Simulation summary

Crystal & Symmetry & Functional & Result \\
\hline
Ti2AlSn & I-4m2 & r²SCAN & electric field gradient Vzz at Al 2.42 ×10²¹ V/m²; EFG asymmetry parameter η at the Al site 0.00; magnitude of the Al quadrupole coupling constant 8.58 MHz; frequency of the uppermost Al NQR line 2.57 MHz; electric field gradient Vzz at Sn 15.2 ×10²¹ V/m²; EFG asymmetry parameter η at the Sn site 0.00 \\
NaPtCd2 & Fm-3m, cubic & r²SCAN & real part of the dielectric constant at a wavelength of 633 nm -12; absorptive part ε2 of the complex permittivity for 633 nm light 6.5 \\